formula & system & method & remark & theoretical host band gap change from the same number of free holes alone (jellium countercharge, no dopant atoms) [eV] & optical mass of the pristine host at the same hole density with compensating jellium [m_e] & ħω_p (unscreened, undoped host with jellium background, equal hole density) [eV] \\
\hline
InAlP$_{2}$ (space group P-4m2) with 12.5% of the In atoms replaced by Be (1.4×10²¹ cm⁻³) & ordered alloy supercell, periodic charge-neutral doping, pristine r2SCAN lattice constants, SOC not included & DFT (r2SCAN) & the same calculation in HSE06 missed its lab check & 0.054 & 0.702 & 1.63 \\